DFT (r2SCAN) run on BaPdGe2 (Pmmn) finished: 4p-projected electron count per Ge site in the occupied bands = 3.0, Ge 4p-band center vs. EF (occupied states) = -2.76 eV
DFT (r2SCAN) run on trigonal Co2RhIr2 (No. 164) finished: 3d-projected electron count per Co site in the occupied bands = 7.7, Co 3d-band center vs. EF (occupied states) = -2.73 eV, 4d-projected electron count per Rh site in the occupied bands = 8.1, Rh 4d-band center vs. EF (occupied states) = -3.26 eV, 5d-projected electron count per Ir site in the occupied bands = 7.9, Ir 5d-band center vs. EF (occupied states) = -3.75 eV
DFT (r2SCAN) run on V2Ni3Ru3 (Pmmm) finished: 3d-projected electron count per V site in the occupied bands = 3.9, V 3d-band center vs. EF (occupied states) = -2.51 eV, 3d-projected electron count per Ni site in the occupied bands = 8.7, Ni 3d-band center vs. EF (occupied states) = -2.30 eV, 4d-projected electron count per Ru site in the occupied bands = 7.3, Ru 4d-band center vs. EF (occupied states) = -3.13 eV
DFT (r2SCAN) run on hexagonal Mn4AuGaN2 (No. 187) finished: 4p-projected electron count per Ga site in the occupied bands = 2.4, Ga 4p-band center vs. EF (occupied states) = -3.75 eV, 2p-projected electron count per N site in the occupied bands = 4.4, N 2p-band center vs. EF (occupied states) = -5.33 eV
DFT (r2SCAN) run on rhombohedral Ni3Zn2Ga2 (No. 166) finished: 4p-projected electron count per Ga site in the occupied bands = 2.7, Ga 4p-band center vs. EF (occupied states) = -4.02 eV
r²SCAN+rVV10 run on InHCl (I4/mmm) finished: 5s-projected electron count per In site in the occupied bands = 1.9, band center ε_5s − E_VBM of occupied In states = -2.15 eV, 5p-projected electron count per In site in the occupied bands = 0.9, 1s-projected electron count per H site in the occupied bands = 1.0, band center ε_1s − E_VBM of occupied H states = -5.58 eV, 3p-projected electron count per Cl site in the occupied bands = 5.4
DFT (r2SCAN) run on orthorhombic Y5RuGe2 (No. 62) finished: 4d-projected electron count per Y site in the occupied bands = 2.0, Y 4d-band center vs. EF (occupied states) = -1.91 eV, 4d-projected electron count per Ru site in the occupied bands = 7.6, Ru 4d-band center vs. EF (occupied states) = -2.17 eV, 4s-projected electron count per Ge site in the occupied bands = 1.4, Ge 4s-band center vs. EF (occupied states) = -8.30 eV
DFT (r2SCAN) run on monoclinic TaW4Mo (No. 11) finished: 5d-projected electron count per Ta site in the occupied bands = 3.9, Ta 5d-band center vs. EF (occupied states) = -2.58 eV, 5d-projected electron count per W site in the occupied bands = 4.9, W 5d-band center vs. EF (occupied states) = -2.93 eV, 4d-projected electron count per Mo site in the occupied bands = 5.3, Mo 4d-band center vs. EF (occupied states) = -2.62 eV
r²SCAN+U run on orthorhombic CaNiCrO(PO4)2 (No. 62) finished: 3d-projected electron count per Ni site in the occupied bands = 8.2, band center ε_3d − E_VBM of occupied Ni states = -2.54 eV, 3d-projected electron count per Cr site in the occupied bands = 4.0, band center ε_3d − E_VBM of occupied Cr states = -3.17 eV, 3p-projected electron count per P site in the occupied bands = 1.0, band center ε_3p − E_VBM of occupied P states = -5.83 eV
r²SCAN+rVV10 run on monoclinic C3H8INO2 (No. 14) finished: 2p-projected electron count per C site in the occupied bands = 2.5, band center ε_2p − E_VBM of occupied C states = -5.49 eV, 1s-projected electron count per H site in the occupied bands = 0.5, band center ε_1s − E_VBM of occupied H states = -6.18 eV, 2p-projected electron count per O site in the occupied bands = 4.5, band center ε_2p − E_VBM of occupied O states = -4.67 eV
DFT (r2SCAN) run on orthorhombic LaPt5Si3 (No. 63) finished: 5d-projected electron count per La site in the occupied bands = 2.0, La 5d-band center vs. EF (occupied states) = -2.97 eV, 4f-projected electron count per La site in the occupied bands = 0.2, La 4f-band center vs. EF (occupied states) = -2.06 eV, 5d-projected electron count per Pt site in the occupied bands = 9.0, Pt 5d-band center vs. EF (occupied states) = -4.13 eV
DFT (r2SCAN) run on tetragonal ScTi2AlN (No. 123) finished: 3d-projected electron count per Sc site in the occupied bands = 1.9, Sc 3d-band center vs. EF (occupied states) = -2.41 eV, 3d-projected electron count per Ti site in the occupied bands = 2.8, Ti 3d-band center vs. EF (occupied states) = -2.03 eV, 3p-projected electron count per Al site in the occupied bands = 2.6, Al 3p-band center vs. EF (occupied states) = -2.39 eV
DFT (r2SCAN) run on cubic LiMgPtSn (No. 216) finished: 5d-projected electron count per Pt site in the occupied bands = 9.3, Pt 5d-band center vs. EF (occupied states) = -3.62 eV, 5s-projected electron count per Sn site in the occupied bands = 1.5, Sn 5s-band center vs. EF (occupied states) = -8.16 eV, 5p-projected electron count per Sn site in the occupied bands = 3.6, Sn 5p-band center vs. EF (occupied states) = -3.35 eV
DFT (r2SCAN) run on trigonal Sc2Cu6Zn (No. 164) finished: 3d-projected electron count per Sc site in the occupied bands = 1.9, Sc 3d-band center vs. EF (occupied states) = -2.08 eV, 3d-projected electron count per Cu site in the occupied bands = 9.7, Cu 3d-band center vs. EF (occupied states) = -3.23 eV, 3d-projected electron count per Zn site in the occupied bands = 9.9, Zn 3d-band center vs. EF (occupied states) = -7.39 eV
DFT (r2SCAN) run on CaAg5Ga7 (Imm2) finished: 4d-projected electron count per Ag site in the occupied bands = 9.7, Ag 4d-band center vs. EF (occupied states) = -5.55 eV, 4s-projected electron count per Ga site in the occupied bands = 1.3, Ga 4s-band center vs. EF (occupied states) = -6.15 eV, 4p-projected electron count per Ga site in the occupied bands = 2.3, Ga 4p-band center vs. EF (occupied states) = -3.62 eV
r²SCAN+rVV10 run on orthorhombic K3FeAs2 (No. 72) finished: 3p-projected electron count per K site in the occupied bands = 6.0, band center ε_3p − E_VBM of occupied K states = -15.05 eV, 3d-projected electron count per Fe site in the occupied bands = 6.4, band center ε_3d − E_VBM of occupied Fe states = -3.57 eV, 4s-projected electron count per As site in the occupied bands = 1.8, band center ε_4s − E_VBM of occupied As states = -10.05 eV
DFT (r2SCAN) run on hexagonal DyAgSn (No. 186) finished: 5p-projected electron count per Sn site in the occupied bands = 3.3, Sn 5p-band center vs. EF (occupied states) = -2.64 eV
DFT (r2SCAN) run on La2Ru3Si5 (P4/mnc) finished: 5d-projected electron count per La site in the occupied bands = 2.4, La 5d-band center vs. EF (occupied states) = -2.76 eV, 4f-projected electron count per La site in the occupied bands = 0.2, La 4f-band center vs. EF (occupied states) = -1.88 eV, 4d-projected electron count per Ru site in the occupied bands = 7.5, Ru 4d-band center vs. EF (occupied states) = -2.69 eV
DFT (r2SCAN) run on cubic Hf2Ni21B6 (No. 225) finished: 5d-projected electron count per Hf site in the occupied bands = 3.1, Hf 5d-band center vs. EF (occupied states) = -3.26 eV, 3d-projected electron count per Ni site in the occupied bands = 8.8, Ni 3d-band center vs. EF (occupied states) = -2.21 eV, 2p-projected electron count per B site in the occupied bands = 2.8, B 2p-band center vs. EF (occupied states) = -4.82 eV
r²SCAN+rVV10 run on triclinic C9H13ClN2O2 (No. 2) finished: 2p-projected electron count per N site in the occupied bands = 3.6, band center ε_2p − E_VBM of occupied N states = -6.30 eV, 3p-projected electron count per Cl site in the occupied bands = 5.7, band center ε_3p − E_VBM of occupied Cl states = -1.85 eV
r²SCAN+rVV10 run on monoclinic Ba8RhCu2 (No. 12) finished: 5p-projected electron count per Ba site in the occupied bands = 6.0, Ba 5p-band center vs. EF (occupied states) = -14.38 eV, 4d-projected electron count per Rh site in the occupied bands = 9.1, Rh 4d-band center vs. EF (occupied states) = -2.07 eV, 3d-projected electron count per Cu site in the occupied bands = 9.9, Cu 3d-band center vs. EF (occupied states) = -2.88 eV
DFT (r2SCAN) run on orthorhombic Y3Pt7Ge2 (No. 65) finished: 4p-projected electron count per Ge site in the occupied bands = 2.9, Ge 4p-band center vs. EF (occupied states) = -4.52 eV
DFT (r2SCAN) run on triclinic Ag6InGa2 (No. 2) finished: 4d-projected electron count per Ag site in the occupied bands = 9.8, Ag 4d-band center vs. EF (occupied states) = -5.16 eV, 5s-projected electron count per In site in the occupied bands = 1.2, In 5s-band center vs. EF (occupied states) = -5.84 eV, 5p-projected electron count per In site in the occupied bands = 2.3, In 5p-band center vs. EF (occupied states) = -3.75 eV
DFT (r2SCAN) run on orthorhombic VCoRuRh (No. 47) finished: 3d-projected electron count per V site in the occupied bands = 3.8, V 3d-band center vs. EF (occupied states) = -2.42 eV, 3d-projected electron count per Co site in the occupied bands = 7.7, Co 3d-band center vs. EF (occupied states) = -2.32 eV, 4d-projected electron count per Ru site in the occupied bands = 7.3, Ru 4d-band center vs. EF (occupied states) = -2.94 eV